Computed values

When Fe on Si's site in diamond cubic Si (Fd-3m) (charge 0, spin 2, about Cs symmetry, nucleus: Si with 3 Si at 2.33 to 2.37 Å and 1 Fe at 2.39 Å, 2.39 Å from the atom with the most spin, mean of 2 alike) is calculated with DFT-HSE06, the ∫(ρ↑ − ρ↓) dV over the atom's Voronoi cell is 0.069 electrons, the l = 0 projected spin population in the atom's PAW sphere is 0.002 electrons, the spin-up minus spin-down p occupation in the atom's PAW sphere is 0.007 electrons and the N_d↑ − N_d↓ in the atom's PAW sphere is 0.004 electrons.